compound & system & functional & remark & reaction energy (each species adsorbed separately) [eV] \\
\hline
surface step HI* + F* → HF* + I* on an Rh(111) slab carrying 11.9 preadsorbed F atoms per nm² & simulation cell of 1.01 nm² in the surface plane & r²SCAN+rVV10//rev-vdW-DF2 & not checked against measurements; an adsorbed state may be short-lived; the slab's lower magnetic state isn't used & -2.57 \\
splitting of Si2H6* into 2 SiH3* on the iridium (111) facet bearing an acetylacetonate (acac) adlayer of 3.1 ligands per nm² & 1.61 nm² cell, acac: acetylacetonate & rev-vdW-DF2 & not checked against measurements; it may split as it lands; a bond is so stretched that an adsorbate may be little more than its pieces; the layer rearranges into a higher form than its reference, and a lower one may exist; the layer has a lower arrangement that the search missed; the search may have missed a lower arrangement of the layer & -3.19 \\